Simulation summary

Mn2CoIn (space group F-43m); HSE06 (remark: not the ground state); largest spin moment on one atom 4.085 μB
BaSrFeRuO6 (space group F-43m), 1 + 1 superlattice; LAK (remark: not the ground state); largest spin moment on one atom 4.092 μB